First-principles data

Calculations on In2N5Sc2Y [R3m] (uniaxial strain ε = +1% along [0001]) with PBEsol yield an electron effective mass of 0.34 electron masses.